crystal  symmetry  system  functional  result
Nb$_2$IrPt$_5$  I4/mmm  -  DFT (PBEsol)  lowest optical phonon frequency at Γ (imaginary shown as negative) 69.98 cm⁻¹
LN-type zinc metastannate  -  +3% uniaxial deformation along [1$\bar{1}$00]  DFT (r2SCAN)  lowest optical phonon frequency at Γ (imaginary shown as negative) 106.9 cm⁻¹; direction-averaged optical dielectric constant 4.389; static refractive index n(0) averaged over directions 2.095
Sc3GaN4  I4/mmm  at 10 GPa  DFT (PBEsol)  lowest optical phonon frequency at Γ (imaginary shown as negative) 145.3 cm⁻¹
HfAl$_5$  Cmmm  +2% uniaxial deformation along [001]  DFT (PBEsol)  lowest optical phonon frequency at Γ (imaginary shown as negative) 155.4 cm⁻¹
Pb$_3$CdSnS$_5$  R3m  -0.5% uniaxial deformation along [0001]  PET-OMat-S (machine-learned potential)  lowest optical phonon frequency at Γ (imaginary shown as negative) 31.14 cm⁻¹
Sr$_4$N$_2$ClI  R$\bar{3}$m  -  DFT (PBEsol)  lowest optical phonon frequency at Γ (imaginary shown as negative) 43.31 cm⁻¹; direction-averaged optical dielectric constant 5.298; orientation-averaged phonon thermal conductivity at room temperature 2.671 W m-1 K-1; phonon thermal conductivity κ$_{ph}$ in the plane normal to c at room temperature 3.380 W m-1 K-1; lattice thermal conductivity κ$_L$ along c at room temperature 1.252 W m-1 K-1; average lattice thermal conductivity of the isotopically pure crystal at room temperature 2.685 W m-1 K-1
Co4N  Pm-3m  -1.5% biaxial strain in the (111) plane  DFT (r2SCAN)  lowest optical phonon frequency at Γ (imaginary shown as negative) 132.1 cm⁻¹
CuGaI$_4$  I$\bar{4}$  at 2 GPa  CHGNet 0.3.0+D3(BJ) (machine-learned potential)  lowest optical phonon frequency at Γ (imaginary shown as negative) 41.67 cm⁻¹
Ag$_2$CuAsS$_4$  I$\bar{4}$  -  PET-OMAD-S (machine-learned potential)  lowest optical phonon frequency at Γ (imaginary shown as negative) 33.63 cm⁻¹; orientation-averaged phonon thermal conductivity at room temperature 0.834 W m-1 K-1; phonon thermal conductivity κ$_{ph}$ in the plane normal to c at room temperature 0.862 W m-1 K-1; lattice thermal conductivity κ$_L$ along c at room temperature 0.777 W m-1 K-1; average lattice thermal conductivity of the isotopically pure crystal at room temperature 0.835 W m-1 K-1
Ru5Ni  P4/mmm  -  DFT (r2SCAN)  lowest optical phonon frequency at Γ (imaginary shown as negative) 108.5 cm⁻¹
Cu$_2$HgPbS$_4$  I$\bar{4}$2m  at 2 GPa  DFT (r2SCAN)  lowest optical phonon frequency at Γ (imaginary shown as negative) 42.68 cm⁻¹
WAu$_4$  R$\bar{3}$m  -  optB88-vdW  lowest optical phonon frequency at Γ (imaginary shown as negative) 23.62 cm⁻¹
ZnPbP$_2$  I$\bar{4}$2d  under biaxial strain of +3% in the (001) plane  DFT-LDA  lowest optical phonon frequency at Γ (imaginary shown as negative) 67.01 cm⁻¹
Cu2Sb-type manganese aluminum germanide  P4/nmm  +1% uniaxial deformation along [001]  SevenNet-0 (machine-learned potential)  lowest optical phonon frequency at Γ (imaginary shown as negative) 88.23 cm⁻¹
NiCuAl$_2$  Fm$\bar{3}$m  -  DFT (PBEsol)  lowest optical phonon frequency at Γ (imaginary shown as negative) 142.1 cm⁻¹; EPC constant λ 0.247; electronic mean free path at room temperature 20.82 nm
TiIr2Zn  P4/mmm  -  PET-OMAD-S (machine-learned potential)  lowest optical phonon frequency at Γ (imaginary shown as negative) 115.8 cm⁻¹